DFT results

## Y2NiRhO6 (space group P21/c), 600 K
r2SCAN+U results
frequency at 50% cumulative lattice thermal conductivity for 100 nm grains: 77 cm-1
frequency at 90% cumulative lattice thermal conductivity for 100 nm grains: 252 cm-1